Computed values

With r2SCAN+rVV10 on rescaled rev-vdW-DF2 geometries, we obtain for N migration toward the surface in the Al-terminated γ-TiAl(110) slab (indices of the four-atom cell, the most weakly bound atom of an adsorbed layer of 4.4 N atoms/nm² (3 per cell), with the others left on the surface, from its most stable site up to 2.15 Å deep to that on the surface) (remark: not checked against measurements; the slab may have a lower magnetic state; the shallow and deep sites lie at nearly one depth) an overall activation barrier E_a (not ZPE-corrected) of 1.90 eV.
With r2SCAN+rVV10, we obtain for the ligand transfer F* + SiHCl(CH3)2 → H* + SiFCl(CH3)2, which hands H to a top Al atom (originally bonded to 2 O and 2 F) on fluorinated α-Al2O3(0001) with 10.2 F/nm² (1.37 nm² surface cell) (remark: this method missed its lab check on barriers; a more strongly bound state lies off this path; the starting site has a lower form) an overall energy barrier, desorption included (largest energy rise from any state to any later state) of 0.76 eV.